{"compound": "a shorted capacitor of polar (Pca21) Hf0.5Zr0.5O2 (001) between RuAl(110) electrodes", "system": "8 cation planes thick, ordered alloy, CsCl-type RuAl strained to fit the film, abrupt single-domain model, polarization counted from cubic fluorite, with 1/2 O removed for each outermost cation at its top interface, polarized toward the top interface", "method": "PBEsol with a finer k-mesh on r²SCAN+rVV10 geometries", "remark": "not checked against measurements; includes any change in the interface's reconstruction", "uncorrected ΔE_red (stoichiometric → reduced interface, vs. O₂ at 0 K) [eV per O removed]": 3.79}
{"compound": "orthorhombic (Pca2_1) ZrO₂(001) ferroelectric capacitor with Mo(110) electrodes at zero bias", "system": "8 cation planes thick, bcc Mo strained to fit the film, abrupt single-domain model, polarization counted from cubic fluorite, with 1/2 O removed for each outermost cation at its top interface, polarized away from the top interface", "method": "PBEsol on r²SCAN+rVV10 geometries", "remark": "not checked against measurements; includes any change in the interface's reconstruction", "uncorrected ΔE_red (stoichiometric → reduced interface, vs. O₂ at 0 K) [eV per O removed]": 4.24}